First-principles data

According to PBEsol ΔSCF on r²SCAN+rVV10 geometries, a C atom (in CF; bonded to F, and to 4 W of the surface) of reacted CF2 (split into CF (on W) and F (on W)) on adsorbate-free W (110) facet (coverage 0.88 per nm²) (remark: its lab check passed, but had no case like this; other products may be lower) has a C 1s core-level binding energy (CLBE, Fermi-level reference, aligned to one measured peak) of 284.82 eV.
According to r²SCAN ΔSCF on r²SCAN+rVV10 geometries, a C atom (bonded to 3 H and B; one of 3 alike) of intact adsorbed BMe3 on a-HfO$_{2}$ (6.7 OH/nm²) (coverage 0.84 per nm²) (remark: its lab check passed, but had no case like this; one small patch, and a learned potential made the glass) has a C 1s BE (vs. E$_{vac}$ of the adsorbate-free surface, one-point calibration to experiment) of 287.46 eV.
At the PBEsol ΔSCF on r²SCAN+rVV10 geometries level, a C atom (bonded to 3 H and Al; C-Al 1.98 Å; one of 2 alike) of intact adsorbed AlMe3 on low quartz SiO$_{2}$(10-10) with 7.6 vicinal hydroxyls per nm² (coverage 0.76 per nm²) (remark: its lab check passed, but had no case like this) shows a C 1s BE (vs. E$_{vac}$ of the adsorbate-free surface, one-point calibration to experiment) of 288.82 eV.
At the PBEsol ΔSCF on r²SCAN+rVV10 geometries level, a C atom (in a molecule with no bond to the surface; bonded to H, 2 C and Ru; one of 10 alike) of intact adsorbed RuCp2 on a-Al$_{2}$O$_{3}$ (7.2 OH/nm²) (coverage 0.90 per nm²) (remark: its lab check passed, but had no case like this; one small patch, and a learned potential made the glass; the surface is metastable, as it has a lower form) shows a C 1s BE (vs. E$_{vac}$ of the adsorbate-free surface, one-point calibration to experiment) of 289.48 eV.
At the PBEsol ΔSCF on r²SCAN+rVV10 geometries level, a C atom (in C12H33HfN4; bonded to 3 H and N; C-N 1.45 Å; one of 3 alike) of reacted Hf(NEtMe)4 (turned into C12H33HfN4 (with H from the slab, on O)) on β-Si3N4(0001) with 6.0 OH and 6.0 NH per nm² (coverage 0.67 per nm²) (remark: its lab check passed, but had no case like this; the surface is metastable, as it has a lower form; other products may be lower) shows a C 1s BE (vs. E$_{vac}$ of the adsorbate-free surface, one-point calibration to experiment) of 290.88 eV.
According to HSE06 ΔSCF on r²SCAN+rVV10 geometries, a C atom (bonded to 3 H and C; C-C 1.53 Å; one of 2 alike) of intact adsorbed GaEt3 on hydroxylated m-ZrO$_{2}$(-111) slab with 4.5 bridge-bonded OH per nm² of surface (coverage 0.75 per nm²) (remark: its lab check passed, but had no case like this; a bond of the surface opens) has a C 1s BE (vs. E$_{vac}$ of the adsorbate-free surface, one-point calibration to experiment) of 289.04 eV.
At the RPBE ΔSCF on r²SCAN+rVV10 geometries level, a C atom (in C5H7O2; bonded to H and 2 C, and to Ir of the surface) of the adsorbed product of the step Cu(acac)2 → Cu(acac)* + acac* on adsorbate-free Ir (111) facet (coverage 0.98 per nm²) (remark: its lab check passed, but had no case like this; the product may have lower forms) shows a C 1s core-level binding energy (CLBE, Fermi-level reference, aligned to one measured peak) of 284.20 eV.
At the RPBE ΔSCF on r²SCAN+rVV10 geometries level, a C atom (bonded to 3 H and N) of intact adsorbed MeNH2 on adsorbate-free Mo (110) facet (coverage 0.89 per nm²) (remark: its lab check passed, but had no case like this) shows a C 1s core-level binding energy (CLBE, Fermi-level reference, aligned to one measured peak) of 285.94 eV.
According to HSE06 ΔSCF on r²SCAN+rVV10 geometries, a C atom (in CH3; bonded to 3 H, and to Ga of the surface) of the adsorbed product of the step AlMe3 → AlMe2* + Me* on bare GaAs(110) (coverage 0.74 per nm²) (remark: its lab check passed, but had no case like this; the product may have lower forms) has a C 1s BE (vs. E$_{vac}$ of the adsorbate-free surface, one-point calibration to experiment) of 287.93 eV.
According to r²SCAN ΔSCF on r²SCAN+rVV10 geometries, a C atom (in C3H9Si; bonded to 3 H and Si) of the adsorbed product of the step SiMe3(NMe2) → SiMe3* + NMe2* on bare Ru(0001) (coverage 0.99 per nm²) (remark: its lab check passed, but had no case like this; the product may have lower forms) has a C 1s core-level binding energy (CLBE, Fermi-level reference, aligned to one measured peak) of 283.69 eV.
At the r²SCAN ΔSCF on r²SCAN+rVV10 geometries level, a C atom (in C2H3O2; bonded to 3 H and C) of reacted acetic acid (split into C2H3O2 (on Zn) and H (on O)) on clean (10-10) surface of wurtzite ZnO (coverage 0.75 per nm²) (remark: other products may be lower) shows a C 1s BE (vs. E$_{vac}$ of the adsorbate-free surface, one-point calibration to experiment) of 290.39 eV.
According to PBEsol ΔSCF on r²SCAN+rVV10 geometries, a C atom (bonded to 2 H, N and C) of intact adsorbed HNEtMe on clean (100)-oriented TiN surface (coverage 0.86 per nm²) (remark: its lab check passed, but had no case like this; the hole is probably overscreened in this small cell) has a C 1s core-level binding energy (CLBE, Fermi-level reference, aligned to one measured peak) of 287.15 eV.